Formula & Space group & Case & Theory & Result \\
\hline
LaYAl$_2$ & P4/mmm, #123 & - & DFT-HSE06 & bulk modulus B$_0$ 59 GPa \\
SrZrPbO$_5$ & P-1, #2 & - & DFT-PBEsol & CBM effective mass 0.39 m_e \\
Hf$_2$Ti$_2$CN & Cmmm, #65 & - & DFT-HSE06 & formation enthalpy -1.03 eV atom⁻¹ \\
Nb$_6$MoW$_5$ & Imm2, #44 & - & DFT-HSE06 & computed band gap 0.00 eV \\
AsSCl & P6$_3$mc, #186 & - & r²SCAN+D3(BJ) & atomic volume 22.3 A^3/atom \\
MoPt & Pmma & -0.8% biaxial strain in the (010) plane & MEAM (force field) & wavenumber of the lowest-lying optical phonon at the Brillouin zone centre (negative if imaginary) 82.21 cm^-1 \\
KZnP & P4/nmm, #129 & - & DFT-r2SCAN & computed minimum direct band gap 0.649 eV \\
pyrite-type ZnO$_2$ & - & under biaxial strain of +1% in the (001) plane & DFT-r2SCAN & atomic volume 9.7 A^3/atom \\